DFT results

HSE06 gives F on O's site next to Mg on Ga's site in β-Ga2O3 (space group C2/m) (charge +1, spin 1/2, on the O site with 3 Ga at a mean 1.91 Å and the Ga site with 6 O at a mean 2.00 Å, about C1 symmetry, nucleus: Ga with 6 O at 1.93 to 2.11 Å, 2.11 Å from the atom with the most spin) (remark: the isotropic part lacks core polarization) a Fermi contact term for ⁶⁹Ga of -38.6 MHz and a ⁶⁹Ga anisotropic hyperfine parameter b (A∥ = a + 2b) of -0.36 MHz.

ωB97M-V//ωB97X-D3(BJ) gives gaseous P(iPr)2 (name: diisopropylphosphorus) (remark: not checked against measurements) an adiabatic ionization potential of 7.03 eV.

PBEsol ΔSCF on r²SCAN+rVV10 geometries predicts that a C atom (bonded to 3 H and N; C-N 1.48 Å; one of 2 alike) of intact adsorbed AlH3(NMe3) on Ir(111) with one fcc-bound O atom per four top-layer Ir atoms (2×2 periodicity) (surface concentration Γ = 0.98 nm⁻²) (remark: not checked against measurements; at best metastable, as a reacted form is lower) has a core-level C 1s binding-energy shift (relative to C bonded to 3 H and N in gaseous AlH3(NMe3), after adding the adsorbate-free surface's work function) of -1.51 eV.

PBE0-D3(BJ)//ωB97X-D3(BJ) predicts that an intermediate of the gas-phase ligand exchange Ta(N(CH3)2)5 + SiH2Cl2 → Ta(N(CH3)2)4Cl + SiH2ClN(CH3)2 (spin singlet, original and newly formed bonds coexisting) (remark: not checked against measurements) has a 298 K enthalpy referenced to the isolated reactants of -18.9 kJ mol⁻¹.

r2SCAN predicts that cubic zinc-blende GaN with 16.7% of the cations substituted by Mg and 8.33% by Ta (zero pressure, one Ga36Mg8Ta4N48 SQS) (remark: the same calculation in HSE06 missed its lab check) has a theoretical energy band gap (counting any defect levels) of 1.36 eV.

LAK on r²SCAN geometries gives an O atom (bonded to 1 Ga and 2 Zn; 2.59 Å from the defect) at interstitial H (charge -1; as a hydroxyl; nearest metals In at 2.5 Å, In at 2.5 Å, Zn at 2.9 Å, In at 2.9 Å and Zn at 3.0 Å) in a-In–Ga–Zn–O with cation ratio In:Ga:Zn = 2:1:3 (remark: such values missed their lab check; a learned potential made the glass; metals trap two of the electrons, and in HSE06 such forms are almost never as stable as charge +1; includes a lasting rearrangement of the glass) a NQCC C_Q for ¹⁷O of 3.91 MHz.

r2SCAN gives the 11 non-hydroxyl O atoms (those within 4 Å of the defect) at interstitial H (charge -1; as a hydroxyl; nearest metals In at 2.6 Å, In at 2.6 Å, Ga at 2.8 Å, Ga at 2.9 Å and In at 2.9 Å) in amorphous In-Ga oxide (In:Ga = 2:1) (remark: not checked against measurements; a learned potential made the glass; it may ionize in a larger cell; metals trap two of the electrons, and in HSE06 such forms are almost never as stable as charge +1; includes a lasting rearrangement of the glass; without the cell's charged background, about 0.2 eV higher per unit of positive charge) an average defect-induced change in the initial-state O 1s binding energy of the same atoms of -0.02 eV.

PBEsol ΔSCF on r²SCAN+rVV10 geometries gives a C atom (bonded to 3 H and Si; one of 3 alike) of intact adsorbed SiMe3(NMe2) on hydroxylated monoclinic HfO2(-111) surface (2.3 terminal OH/nm², 2.3 bridging OH/nm²) (surface concentration Γ = 0.76 nm⁻²) (remark: not checked against measurements) a ΔEB(C 1s) relative to C bound to one Si and 3 H in gaseous (CH3)3SiN(CH3)2 of -0.18 eV.

optB86b-vdW on r²SCAN geometries predicts that Na diffusion via vacancies in hexagonal Ta2AlC (space group P6_3/mmc) (replacing aluminum, with an aluminum-site vacancy as its partner) (remark: not checked against measurements) has an Eb(solute–vacancy), with Eb > 0 for attraction of -0.12 eV.

DD-PBE0 on r²SCAN geometries gives an extra Ag atom in silicon-rich hydrogenated amorphous silicon nitride (SiN:H) with 13% H (charge +2, Fermi level at mid-gap, mean over cells' lowest sites) (remark: not checked against measurements; the glass is a bond-switching model; charge or spin leaves the guest in some cells) a formation energy with μ_Ag set to the energy of an isolated Ag atom of 1.12 eV.

r²SCAN+rVV10 predicts that the reaction Al-O + H2 → Al-H + H-O of one molecule with one Al-O bond in amorphous Zr2Al2O7 (at one 1.86 Å bond picked for a low transition state, with the attacked Al bonded to 5 O, and the leaving O to 2 Al and 2 Zr at angles of 90°, 132° and 140° to the bond, in the product) (remark: a learned potential made the glass; other bonds change too) has an Al–O distance (attacked atom to leaving atom) of 3.03 Å, a distance between the attacked Al and the attacking H of the molecule of 1.70 Å, a H–H separation between the attacking and transferring atoms of the molecule of 1.21 Å and a distance between the leaving O and the transferred H of 1.03 Å.

r²SCAN+rVV10 on rev-vdW-DF2 geometries predicts that an ordered monolayer of the silanetriol C11H26O3Si (O-H* + R-Si(OH)3 → O-Si(OH)2R* + H2O, R = undecyl) on 4H-polytype SiC(0001) with every topmost Si atom bearing one OH (4.07 molecules per square nanometre, with 1 in the computational cell) (remark: this kind of calculation missed its lab check; on the hexagonally stacked one of this polytype's two terraces; such changes were mostly too negative; the silanes aren't cross-linked; the uncoated slab has two close forms, which differ in work function) has a work function shift relative to the uncoated surface, from the vacuum potential step in the absence of band bending of 0.77 eV.

LDA on r²SCAN+rVV10 geometries gives a free-standing (100) film of 6 cation layers cut from β (C2/m) Ga2O3 (indexed on a 12.2 × 3.0 × 5.8 Å cell, 2×1 cell, bare, doped with 2 Mg for Ga and 1 O vacancy per 35 Å² cell, dopants in the second cation layer) (remark: the same calculation in r2SCAN+rVV10 missed its lab check) a Mg segregation energy relative to the central layer of the film, negative for favorable segregation of -0.102 eV per Mg.

r2SCAN predicts that an In atom (bonded to 5 O; 3.38 Å from the defect) at an O vacancy (charge +2; the missing O was bonded to 1 In and 2 Ga; nearest metals Ga at 2.4 Å, In at 2.5 Å, Ga at 3.4 Å, In at 3.4 Å and Ga at 3.4 Å) in amorphous In-Ga-Zn oxide (In:Ga:Zn = 2:3:1) (remark: such values missed their lab check, which had only other elements; a learned potential made the glass; includes a lasting rearrangement of the glass; the sign means little, as η is near 1) has a ¹¹⁵In quadrupolar coupling constant C_Q of -220 MHz and a η (EFG) of 0.92.

DD-PBE0 on HSE06 geometries gives the (C_O + C_O) complex in ordered Hf0.5Zr0.5O2 (space group Pc) (polar orthorhombic, alternating Hf and Zr (001) layers, +1 charge state, spin 1/2, occupying the O site coordinated by 2 Hf and 2 Zr (average distance 2.19 Å) and the O site coordinated by 2 Hf and 2 Zr (average distance 2.19 Å), near-C1 point symmetry) (remark: this charge is never the stable one) a total carbon spin population of 0.51 electrons, a total hafnium spin population of 0.03 electrons, a total oxygen spin population of 0.19 electrons and a total zirconium spin population of 0.27 electrons.

HSE06 gives a Ga atom (bonded to 1 H at 1.57 Å and 3 O at 1.88 to 1.93 Å; bonded to the added H; 0.2 Å into the β-Ga2O3 from the interface) at interstitial H (charge -1; 1.1 Å into the amorphous Al2O3 from the interface) in a stack of amorphous Al2O3 on β-Ga2O3(-201) (remark: one small model of the interface; the glass has partly ordered) a gallium partial atomic charge (IAO scheme, ground state) of 0.95 e.